Calculated properties

Au adatom on free-standing monolayer InSe | HSE06 (remark: such sites, shapes and spins missed their lab check) | net spin magnetic moment (q = +1) 0.0 Bohr magnetons | nearest-neighbour Au–Se distance in charge state +1 2.39 angstrom | Δz of Au above the outermost atomic plane (q = +1) 0.49 angstrom | Bader charge on Au (q = +1) -0.05 e | net spin magnetic moment (q = 0) 1 Bohr magnetons | nearest-neighbour Au–Se distance in charge state 0 2.41 angstrom
bare WC(0001), ending in W, reaction HfCl4 → HfCl3* + Cl*, 0.88 nm² cell | optB88-vdW//r2SCAN+rVV10 (remark: not checked against measurements) | adsorbed-product state energy with respect to the isolated reactants -2.45 eV
ScZn12 (I4/mmm) | rev-vdW-DF2 | highest phonon wavenumber, LO-TO splitting not included 281 cm^-1 | E_ZPE 0.024 eV per atom | vibrational entropy S_vib(298 K), per mol f.u. 523.1 J/(mol K)
reaction Rh(acac)* + H* → Rh* + Hacac* on Al/Rh-terminated RhAl(110), Hacac: acetylacetone (enol), acac: acetylacetonate | harmonic transition-state theory on RPBE//rev-vdW-DF2 (remark: a much lower path may exist; an earlier saddle may be higher) | log10 of the forward rate coefficient in s⁻¹ per surface site at 200 °C, for unit coverages of the reactants 1.0 | log10 of the forward rate coefficient in s⁻¹ per surface site at 300 °C, for unit coverages of the reactants 2.9 | log10 of the forward rate coefficient in s⁻¹ per surface site at 400 °C, for unit coverages of the reactants 4.3 | log10 of the backward rate constant in site⁻¹ s⁻¹ at 300 °C and unit coverages 13.1
amorphous In-Zn-O with In:Zn = 1:3, O atom (neighbours Zn at 1.90 Å (which has 4 O), Zn at 1.95 Å (3 O), Zn at 2.03 Å (5 O), Zn at 2.06 Å (5 O); 3.19 Å from the defect) at an O vacancy holding one H (charge -1; as H on metal; the missing O was bonded to 1 In and 3 Zn; nearest metals Zn at 1.9 Å, Zn at 2.0 Å, Zn at 2.1 Å, In at 2.1 Å and Zn at 3.0 Å) | LAK on r2SCAN geometries (remark: such values missed their lab check; a learned potential made the glass; it may ionize in a larger cell; metals trap two of the electrons, and in HSE06 such forms are almost never as stable as charge +1) | ¹⁷O quadrupole coupling constant (C_Q) -2.03 MHz | quadrupolar asymmetry parameter ηQ 0.24
β-Si₃N₄ (#176), C_N–Ge_Si complex, charge +1, on the N site with 3 Si at 1.73 Å, atom: N with 2 Si at 1.72 to 1.73 Å and 1 Ge at 1.82 Å, 1.8 Å from the defect | PBEsol ΔSCF on r2SCAN geometries (remark: such values missed their lab check) | N 1s core-level shift relative to the same site in the perfect crystal 0.49 eV | N 1s XPS chemical shift vs. the mean of all nitrogen sites in the defect-free crystal 0.59 eV
amorphous In-Ga-O with In:Ga = 1:5, Ga atom (bonded to 4 O; to 5 O without the defect; 2.38 Å from the defect) at an O vacancy (charge 0; the missing O was bonded to 1 In and 3 Ga; nearest metals Ga at 1.3 Å, In at 2.2 Å, Ga at 2.4 Å, Ga at 3.0 Å and In at 3.5 Å) | HSE06 on r2SCAN geometries (remark: such values missed their lab check; a learned potential made the glass) | ⁷¹Ga quadrupole coupling constant (C_Q) 20.7 MHz
O_i in amorphous InGaZnO₄, at a site where it rests at charge 0 as a peroxide ion, with O bonded to Ga at 1.91 Å, Ga at 2.08 Å, and O bonded to Zn at 2.00 Å, In at 2.17 Å | HSE06 (remark: a learned potential made the glass; not checked against measurements, and a related check on crystals missed; one site in one model; includes a lasting rearrangement of the glass) | (0/2−) CTL above the VBM 1.38 eV
tetragonal (P42/nmc) Hf₀.₅Zr₀.₅O₂ doped with 3.12 at.% Ti (cation basis), stress-free, one quasi-random Zr16Hf15TiO64 cell | r²SCAN (remark: the same calculation in r2SCAN+rVV10 missed its lab check) | energy difference from the polar Pca2_1 phase, E − E(Pca2_1) 47.8 meV per formula unit
amorphous In-Zn-O with In:Zn = 1:1, In atom (bonded to 6 O; 2.70 Å from the defect) at an O vacancy (charge +2; the missing O was bonded to 2 In and 2 Zn; nearest metals Zn at 2.3 Å, In at 2.5 Å, In at 2.7 Å, Zn at 3.1 Å and Zn at 3.2 Å) | r²SCAN (remark: such values missed their lab check, which had only other elements; a learned potential made the glass) | ¹¹⁵In nuclear quadrupole coupling constant (C_Q) 232 MHz | quadrupolar asymmetry parameter ηQ 0.66
clean RuAl(110) slab, surface Al atom (bonded to 6 Ru and Al, and to F of the adsorbate; 0.2 Å above the adsorbate-free surface's top heavy atom; one of 2 alike) beside intact adsorbed WF6, coverage 1.00 per nm² | r2SCAN ΔSCF on r2SCAN+rVV10 geometries (remark: its lab check passed, but had no case like this; partly dissociated, with a bond stretched by over 18%; its calibration, in a metal, may not carry over; at best metastable, as a reacted form is lower) | Al 2p3/2 binding energy (referenced to the Fermi level, calibrated to one measured line) 72.41 eV
Ru monomer on Cu(100) with a quarter of the first-layer atoms replaced by Au | transition-state theory on r2SCAN+rVV10 (remark: not checked against measurements; the adatom is metastable, as it's lower once it enters or rearranges the surface; the added element's arrangement is assumed; the prefactor is assumed, and may be tenfold off) | per-path rate constant for adatom exchange with a surface atom at 25 °C 61000 s⁻¹ | per-path rate constant for adatom exchange with a surface atom at 100 °C 2.3e+06 s⁻¹ | per-path rate constant for adatom exchange with a surface atom at 250 °C 1.5e+08 s⁻¹ | per-path rate constant for adatom exchange with a surface atom at 400 °C 1.5e+09 s⁻¹
amorphous In-Ga-Zn oxide (In:Ga:Zn = 1:1:2), O atom (bonded to 1 In, 1 Ga and 1 Zn; to 1 In, 1 Ga and 2 Zn without the defect; 1.61 Å from the defect) at interstitial H (charge +1; as a hydroxyl; nearest metals Zn at 2.3 Å, Ga at 2.4 Å, Ga at 2.7 Å, Zn at 2.9 Å and Zn at 3.1 Å) | r²SCAN (remark: such values missed their lab check; a learned potential made the glass; includes a lasting rearrangement of the glass) | ¹⁷O quadrupole coupling constant (C_Q) -4.03 MHz | quadrupolar asymmetry parameter ηQ 0.54
TiN (100), bare, reaction RuO4 → RuO4* (between the inhibitors) at a full inhibitor layer of acetylacetone (enol) (bound by Hacac → C5H7O2* + ½ H2; 3.4 per nm²), 1.78 nm² cell, gas at 10 Pa | transition-state theory on optB88-vdW//r2SCAN+rVV10 (remark: not checked against measurements; each molecule is taken to wait as the bound ion; from a constrained structure, not a true saddle; its electronic state is in doubt; the adsorbed precursor is ionized, so this holds only at about one per cell; the top may be a constrained point on the way into the layer; with estimated vibrations) | Arrhenius activation energy referenced to the adsorbed state at 250 °C 1.06 eV | lg(k/s⁻¹) for the reaction starting from the adsorbed state, 250 °C 1.8
CHNH₂ adsorbed on the Si-terminated (101̄1) surface of hexagonal MoSi₂ | optB88-vdW//rev-vdW-DF2 (remark: the same calculation in rev-vdW-DF2 missed its lab check) | formation energy E_f with respect to gaseous CH₄, NH₃ and H₂ 0.86 eV
amorphous HfO₂ with a surface OH density of 6.7 nm⁻², Cl atom (in ClF, which has no bond to the surface; bonded to F) of reacted ClF3 (split into ClF (with no bond to the surface) and 2 × F (on Hf)), coverage 0.84 per nm² | HSE06 ΔSCF on r2SCAN+rVV10 geometries (remark: not checked against measurements; one small patch, and a learned potential made the glass; other products may be lower; less sure, as electrons probably drifted into a level that the hole pulls down) | ΔBE(Cl 2p3/2) vs. gas-phase ClF₃ (reference Cl bonded to 3 F) -7.54 eV
OH-terminated amorphous SiO₂ (4.1 OH nm⁻²), reaction O-[C2H6ClSi]* + MoO2Cl2 → O-MoOCl2(O[C2H6ClSi])* at a full inhibitor layer of dichlorodimethylsilane (bound by SiMe2Cl2 + H* → SiC2H6Cl* + HCl; 2.8 per nm²), 1.45 nm² cell, gas at 10 Pa | transition-state theory on ωB97M-V//r2SCAN+rVV10 (remark: not checked against measurements; one patch of a glass that a learned potential made; the product can fall back, so it assumes a further step that takes 1 s; the slab has a lower form; with estimated vibrations) | log10 of the net rate per site in s⁻¹ at 250 °C, ignoring competing reactions -12.5 | log10 of the net rate per site in s⁻¹ at 400 °C, ignoring competing reactions -12.0 | log10 of the net rate per site in s⁻¹ at 550 °C, ignoring competing reactions -12.4
CrB-type ScSi, (110) top surface, current along [001], single crystal with fully diffuse surfaces | r2SCAN + a Boltzmann size-effect model (remark: not checked against measurements; its bulk resistivity comes from a calculation that missed its lab check) | thin-film resistivity at 295 K and 5 nm thickness 12.2 uOhm cm | thin-film resistivity at 295 K and 10 nm thickness 10.4 uOhm cm | thin-film resistivity at 295 K and 20 nm thickness 9.50 uOhm cm
[Cu(C₄H₄NO₂)(H₂O)]⁰(aq), linear, singlet, ligand bound by 1 amide N; ligand, in any protonation state: succinimidate | ωB97M-V/SMD//B3LYP-D4 with no outer waters | Wiberg bond order from Cu to the ligand's amide N 0.32 | Wiberg bond index between copper and the aqua ligand 0.18
gaseous SnF4(OMe2), name: (dimethyl ether)tetrafluorotin | ωB97X-D3(BJ) | Hirshfeld partial charge on tin 0.83 e | per-atom F Hirshfeld charge -0.28 e | Hirshfeld charge on the dimethyl ether ligand 0.27 e
CH₃N(C)CHCH(a) → CH₃N(C)CHC(a) + H(a) on CoAl(110)-Al/Co | r2SCAN+rVV10//rev-vdW-DF2 (remark: the same calculation in rev-vdW-DF2 missed its lab check; the energy of spin polarization is rev-vdW-DF2's; the program warned about an electronic state; the slab's lower magnetic state isn't used) | energy barrier for the surface reaction from the adsorbed initial state 0.29 eV
wurtzite GaN (#186), Ge_Ga defect, charge +1, no free-carrier scattering, 1e20 defects/cm³ | PBEsol (partly with r2SCAN force constants) + T-matrix and Boltzmann transport (remark: the same calculation in r2SCAN missed its lab check on dopants that give free carriers; the defect's scattering is probably a little low) | mean phonon-defect scattering rate at 1 THz (force-constant perturbation only) 0.0032 ns⁻¹ | mean phonon-defect scattering rate at 1.5 THz (force-constant perturbation only) 0.018 ns⁻¹ | mean phonon-defect scattering rate at 2 THz (force-constant perturbation only) 0.061 ns⁻¹ | mean phonon-defect scattering rate at 3 THz (force-constant perturbation only) 0.39 ns⁻¹ | mean phonon-defect scattering rate at 4 THz (force-constant perturbation only) 2.1 ns⁻¹ | mean phonon-defect scattering rate at 6 THz (force-constant perturbation only) 9.4 ns⁻¹
gaseous Si(CF3), name: (trifluoromethyl)silicon | binary-encounter-Bethe (BEB) theory on Hartree-Fock orbitals with an ωB97M-V threshold (remark: not checked against measurements) | total electron impact ionisation cross-section at 70 eV 7.22 Å² | total electron impact ionisation cross-section at 100 eV 7.37 Å² | total electron impact ionisation cross-section at 200 eV 6.34 Å² | total electron impact ionisation cross-section at 500 eV 4.02 Å² | total electron impact ionisation cross-section at 1000 eV 2.52 Å²
gas-phase ion-pair formation e⁻ + AcOtBu → OtBu⁻ + CH3CO⁺ + e⁻, parent molecule: tert-butyl acetate | ωB97M-V//ωB97X-D3(BJ) (remark: not checked against measurements) | thermochemical threshold Eth(0 K) 9.33 eV
O interstitial in amorphous In-Ga-Zn-O (In:Ga:Zn = 2:1:1), at a site where it rests at charge 0 as a peroxide ion, with O bonded to Ga at 2.01 Å, In at 2.18 Å, and O bonded to In at 2.20 Å, In at 2.21 Å, In at 2.60 Å, Fermi level at the conduction band minimum, against ½O2 | DD-PBE0 (remark: a learned potential made the glass; not checked against measurements, and a related check on crystals missed; one site in one model) | defect formation energy, q = 0 0.96 eV | defect formation energy, q = -2 -1.02 eV
O vacancy with added N near the amorphous Al₂O₃/amorphous InGa₃Zn₂O₈ interface, 2.6 Å into the amorphous InGa3Zn2O8 from interface 1 | r²SCAN (remark: one site in one model; includes a wider rearrangement of the stack; a lower structure may be missing; not checked against measurements) | binding energy Eb referenced to an isolated N atom, positive for a bound state, with the defect charge unchanged at +2 1.72 eV | N binding energy with EF at the valence band edge of a-InGa₃Zn₂O₈ (free-atom reference, positive = bound) 2.25 eV | energy required to remove the N atom to a free atom, with the Fermi level at midgap of amorphous InGa₃Zn₂O₈ 3.10 eV | detachment energy of nitrogen as a free atom when the Fermi level lies at the conduction band edge of amorphous InGa₃Zn₂O₈ 4.56 eV
Hf₃Sb (#82), r2SCAN structure | LAK | resistivity–mean free path product for transport along a, constant-λ approximation 61.9 ×10⁻¹⁶ Ω m² | product of bulk resistivity and electron mean free path for current along c, with constant mean free path 29.1 ×10⁻¹⁶ Ω m² | product of bulk resistivity and electron mean free path ρ0λ (constant λ, conductivity averaged over directions) 45.0 ×10⁻¹⁶ Ω m²
amorphous SiOCN with 11 at.% H (Si₄₀O₄₀N₁₈C₁₀H₁₄ model), reaction Si-C + NH3 → Si-NH2 + H-C of one molecule with one Si-C bond, at one 1.98 Å bond picked for a low transition state and for a low product, with the attacked Si bonded to 2 O, 1 N and 1 C, and the leaving C to 2 H and 2 Si at angles of 97°, 109° and 140° to the bond | r2SCAN+rVV10 (remark: not checked against measurements; the glass is a bond-switching model; other bonds change too) | energy of the unreacted molecule adjacent to the bond vs. the isolated molecule and guest-free glass -0.39 eV
anatase TiO₂ (#141), Nb_Ti defect | DD-RSH-CAM + a hydrogenic model with r2SCAN's band mass (remark: less sure for a partly filled d or f shell; this method missed its lab check) | (+/0) CTL above the VBM 4.66 eV | (+/0) CTL below the CBM 0.00 eV; vs measured: TiO2 (phase not stated): defect level below the conduction band = 0.05 eV (for Nb, donor, approximate ionization energy), defect level below the conduction band = 0.2 eV (for Nb, donor, impurity ionisation energy)
ferroelectric orthorhombic ZrO₂, Mgᵢ defect | r²SCAN | net atomic charge of Mg from Bader analysis, defect charge state +2 1.72 e | net atomic charge of Mg from Bader analysis, defect charge state 0 1.71 e
Be–Na pair (neutral atoms, isolated), lowest electronic state found, head-on collision, by centre-of-mass energy | scalar-relativistic Hartree-Fock (remark: not checked against measurements) | distance of closest approach at 1 eV 2.137 angstrom | distance of closest approach at 3 eV 1.729 angstrom | distance of closest approach at 10 eV 1.175 angstrom | distance of closest approach at 30 eV 0.836 angstrom | distance of closest approach at 100 eV 0.586 angstrom | distance of closest approach at 300 eV 0.3905 angstrom
step in which adsorbed CH₂C and adsorbed O react to give adsorbed CHC and adsorbed OH on Mo(110) | rev-vdW-DF2 (remark: not checked against measurements) | reaction energy for separately adsorbed reactants and products 0.17 eV